1. Mn substituting for Ti at the coincidence interface of C54 TiSi2(001) with bcc Ta(110), one solute atom per 1.18 nm², matched at 6:15 surface cells, rotated by 10.7°, Ta strained by 1.6% and 0.2%, with a the shortest axis and c the longest: r2SCAN (remark: not checked against measurements; an idealized interface, with no sites tried inside the Ta; the conductor would break within itself first) ΔE_seg (substitutional in bulk TiSi2 → Ta fracture surface, negative means binding) 0.15 eV
2. Ru substituting for Ti at the coincidence interface of C54 TiSi2(001) with Ta-terminated WC-type TaN(0001), one solute atom per 1.38 nm², matched at 7:19 surface cells, rotated by 4.2°, TaN strained by -1.2% and -1.8%, with a the shortest axis and c the longest: r2SCAN (remark: not checked against measurements; an idealized interface, with no sites tried inside the TaN; the host has moments that may be an artifact; the conductor would break within itself first) bulk-to-surface segregation energy (substitutional in TiSi2 to the TaN fracture face, negative when the surface is preferred) 0.52 eV
3. B substituting for Si at the coincidence interface of C54 TiSi2(001) with N-terminated wurtzite AlN(000-1), one solute atom per 0.79 nm², matched at 4:9 surface cells, rotated by 0.1°, AlN strained by 2.5% and 1.9%, with a the shortest axis and c the longest: r2SCAN (remark: not checked against measurements; an idealized interface, with no sites tried inside the AlN; a lower, rearranged form isn't counted; the conductor would break within itself first; the fracture surfaces are metastable) bulk-to-free-surface segregation energy of a substitutional solute, bulk TiSi2 to TiSi2 fracture surface (negative ⇒ segregation favoured) -1.32 eV